YOF (0001) (R-3m) contacted by Ir2P (111) (Fm-3m) | r²SCAN+rVV10 with HSE06 band edges (remark: this method failed a lab check: a barrier's change between two metals on one substrate) | n-type SBH 3.13 eV | p-type SBH 3.53 eV
ZnO (0001) contacted by Zr3Ir | r²SCAN with HSE06 band edges (remark: this method failed its lab check) | n-type SBH 0.02 eV | p-type SBH 2.48 eV
Sc2O2S (0001) (P6_3/mmc) contacted by TiC (100) (Fm-3m) | r²SCAN+rVV10 with HSE06 band edges (remark: this method failed a lab check: a barrier's change between two metals on one substrate) | n-type SBH 2.05 eV | p-type SBH 1.19 eV
Cd2SeTe (001) contacted by HfGe2 | r²SCAN with HSE06 band edges (remark: this method failed a lab check: a barrier's change between two contacts on one III–V crystal; this method failed a lab check: a barrier's change between two nitrides or other such compounds on Si or Ge) | n-type SBH 0.01 eV | p-type SBH 1.09 eV